DFT results

We ran N12 on Hf5In [P4/mmm] (on the lattice of Nb5In) and found that its density of states N(E) averaged over approximately E<sub>F</sub> ± 0.2 eV is 1.252 states/eV per atom.